Simulation summary

Formula & Space group & System & Method & Result \\
\hline
orthorhombic Cu$_{2}$MnSnS$_{4}$ & Fmm2 & - & PBEsol & average volume per atom 19.6 A^3/atom \\
KAuPSe3 & C2/m & +1.2% uniaxial strain along [100] & MACE-MPA-0 (machine-learned potential) & strain energy per atom 0.230 meV/atom; uniaxial stress (tension positive) 0.210 GPa \\
rhombohedral Ga$_{7}$N$_{3}$As$_{4}$ & R3m & external pressure of 8 GPa & r2SCAN & ΔV/V -7.032 % \\
SrFeCr2O8 & P-3m1 & +2% uniaxial strain along [11-20], other dimensions held & r2SCAN & mean NN distance 1.759 Å; shortest O–X distance (X in the first shell) 1.620 Å; d$_{max}$ from O to its first coordination shell 1.670 Å \\
hexagonal PtAg$_{3}$ & P6$_{3}$/mmc & initial space group Cmcm & HSE12+SOC & D(E) averaged from about 0.2 eV below to about 0.2 eV above E$_{F}$ 0.249 states/eV per atom; E − E(I4/mmm) 138.6 meV/atom \\
monoclinic TlInCl$_{6}$ & C2 & ε$_{biax}$ = -2.4% in the (001) plane & HSE06+BSE & binding energy E$_{b}$ of the lowest-energy direct exciton 1.314 eV; energy of the first bright exciton 2.789 eV; 589 nm refractive index with excitonic contributions included 2.064 \\
orthorhombic Mn$_{2}$CoPt$_{2}$Ni$_{3}$ & Amm2 & - & mBEEF & D(E) averaged from about 0.2 eV below to about 0.2 eV above E$_{F}$ 0.482 states/eV per atom; degree of spin polarisation around E$_{F}$ -30.29 %; maximum local spin moment 3.863 Bohr magnetons \\
rhombohedral Al$_{6}$N$_{5}$Sb & R3 & - & WC & effective mass of electrons 0.21 m0 \\